Within r2SCAN+rVV10 with HSE06 band edges, Na(110) (Im-3m) on YTaO4(001) (P2/c) (remark: this method failed a lab check: a barrier's change between two metals on one substrate) is found to have an electron Schottky barrier of 0.338 eV and a hole Schottky barrier of 5.29 eV. P4/mmm MnPt(110) on C2/c Bi2Se3O10(100) was studied in r2SCAN+rVV10 with HSE06 band edges (remark: this method failed a lab check: a barrier's change between two metals on one substrate), where its electron Schottky barrier equals 2.73 eV and its hole Schottky barrier equals 1.96 eV. Fm-3m Ag(111) on I4/mmm Bi2O2Se(103) was studied in r2SCAN+rVV10 with HSE06 band edges (remark: this method failed a lab check: a barrier's change between two metals on one substrate), where its electron Schottky barrier equals -0.456 eV and its hole Schottky barrier equals 1.40 eV. Ag(100) (Fm-3m) on InGaSb2(001) (P-4m2) [zincblende (100)] was studied in r2SCAN+rVV10 with HSE06 band edges (remark: this method failed a lab check: a barrier's change between two metals on one substrate), where its electron Schottky barrier equals 0.106 eV and its hole Schottky barrier equals 0.00692 eV. Cr(100) (Im-3m) on Ba2In2O5(100) (Ima2) was studied in r2SCAN+rVV10 with HSE06 band edges (remark: this method failed a lab check: a barrier's change between two metals on one substrate), where its electron Schottky barrier equals 1.28 eV and its hole Schottky barrier equals 0.902 eV. Within r2SCAN+rVV10 with HSE06 band edges, ML TiS3 on a VS2 electrode (remark: this method failed a lab check: a barrier's change between two contacts, against spectra) is found to have an electron Schottky barrier of 0.830 eV and a hole Schottky barrier of 0.285 eV. PtSi(011) (Pnma) on AlInN2(110) (Pmc2_1) [wurtzite (10-10)] was studied in r2SCAN+rVV10 with HSE06 band edges (remark: this method failed a lab check: a barrier's change between two metals on one substrate), where its electron Schottky barrier equals 0.170 eV and its hole Schottky barrier equals 2.34 eV. Cu(100) (Fm-3m) on Y3GaO6(110) (Cmc2_1) was studied in r2SCAN+rVV10 with HSE06 band edges (remark: this method failed a lab check: a barrier's change between two metals on one substrate), where its electron Schottky barrier equals 2.05 eV and its hole Schottky barrier equals 3.38 eV. Ni3Si(100) (Pm-3m) on MgNb2O6(010) (Pbcn), coincidence cell 2 was studied in r2SCAN+rVV10 with HSE06 band edges (remark: this method failed a lab check: a barrier's change between two metals on one substrate), where its electron Schottky barrier equals 1.28 eV and its hole Schottky barrier equals 3.90 eV. Nb2B3(010) (Cmcm) on HfSiO4(100) (I4_1/amd) was studied in r2SCAN+rVV10 with HSE06 band edges (remark: this method failed a lab check: a barrier's change between two metals on one substrate), where its electron Schottky barrier equals 1.99 eV and its hole Schottky barrier equals 5.30 eV. NiSb2(010) (Pnnm) on Na2HgO2(001) (I4/mmm) was studied in r2SCAN+rVV10 with HSE06 band edges (remark: this method failed a lab check: a barrier's change between two metals on one substrate), where its electron Schottky barrier equals 1.99 eV and its hole Schottky barrier equals 0.798 eV. Within r2SCAN+rVV10 with HSE06 band edges, Pt(111) on Zr-ended SrZrO3(101) (orthorhombic perovskite structure) is found to have an electron Schottky barrier of 2.82 eV. Mo(100) (Im-3m) on CuGaSe2(110) (I-42d), coincidence cell 3 was studied in r2SCAN+rVV10 with HSE06 band edges (remark: this method failed a lab check: a barrier's change between two metals on one substrate), where its electron Schottky barrier equals 0.459 eV and its hole Schottky barrier equals 0.905 eV. Within r2SCAN+rVV10 with HSE06 band edges, the Au(001)–baddeleyite-type HfO2(−111) interface is found to have an electron Schottky barrier of 2.30 eV. Experiment gives Au on HfO2 a Schottky barrier for electrons of 3.7 eV (film, internal photoemission). Ac(111) (Fm-3m) on BaMg2P2(0001) (P-3m1) was studied in r2SCAN+rVV10 with HSE06 band edges (remark: this method failed a lab check: a barrier's change between two metals on one substrate), where its electron Schottky barrier equals 0.0936 eV and its hole Schottky barrier equals 1.66 eV. TbAs(100) (Fm-3m) on SnF3(100) (Fm-3m) was studied in r2SCAN+rVV10 with HSE06 band edges (remark: this method failed a lab check: a barrier's change between two metals on one substrate; 4f levels left out), where its electron Schottky barrier equals 1.53 eV and its hole Schottky barrier equals 2.44 eV. NbN(100) (Fm-3m) on BaTiO3(100) (Amm2) was studied in r2SCAN+rVV10 with HSE06 band edges (remark: this method failed a lab check: a barrier's change between two metals on one substrate), where its electron Schottky barrier equals 0.167 eV and its hole Schottky barrier equals 3.35 eV. Cmcm TiSi2(021) on R3c Ag3AsSe3(11-20) was studied in r2SCAN+rVV10 with HSE06 band edges (remark: this method failed a lab check: a barrier's change between two metals on one substrate), where its electron Schottky barrier equals 1.07 eV and its hole Schottky barrier equals 0.280 eV. Within r2SCAN+rVV10 with HSE06 band edges, ScS(100) (Fm-3m) on Ga2AsP(001) (P-4m2) [zincblende (100)] (remark: this method failed a lab check: a barrier's change between two metals on one substrate) is found to have an electron Schottky barrier of 1.26 eV and a hole Schottky barrier of 0.503 eV. Within r2SCAN+rVV10 with HSE06 band edges, P42/mnm IrO2(101) on Fdd2 Ag2O3(010), fit 2 (remark: this method failed a lab check: a barrier's change between two metals on one substrate) is found to have an electron Schottky barrier of 0.479 eV and a hole Schottky barrier of 1.22 eV. Within r2SCAN with HSE06 band edges, Si(110) covered by K is found to have an electron Schottky barrier of 0.689 eV and a hole Schottky barrier of 0.430 eV. In experiments on K on Si, the Schottky barrier for electrons is 0.73 eV ((111) face, 80 K, n-type Si, polycrystalline metal, UHV cleaved, C-V). Within r2SCAN+rVV10 with HSE06 band edges, Ni3Si(100) (Pm-3m) on ThCl4(101) (I4_1/amd) (remark: this method failed a lab check: a barrier's change between two metals on one substrate) is found to have an electron Schottky barrier of 1.36 eV and a hole Schottky barrier of 3.72 eV. Within r2SCAN+rVV10 with HSE06 band edges, monolayer WSe2 on Cr(100) (remark: this method failed a lab check: a barrier's change between two contacts, against spectra) is found to have an electron Schottky barrier of 0.662 eV and a hole Schottky barrier of 1.09 eV. Fm-3m Pt(100) on C2/c Li3TaO4(001) was studied in r2SCAN+rVV10 with HSE06 band edges (remark: this method failed a lab check: a barrier's change between two metals on one substrate), where its electron Schottky barrier equals 2.74 eV and its hole Schottky barrier equals 3.41 eV.